DFT results

At the DFT-PBE level, AlScCS (space group Pmm2, No. 25) shows a lattice constant a of 3.509 Å, a unit cell dimension b of 3.621 Å and a c-axis length of 5.545 Å.
At the DFT-PBEsol level, Sn2GeSi (space group R3m, No. 160) shows a lattice constant a of 4.278 Å and a c-axis length of 21.01 Å.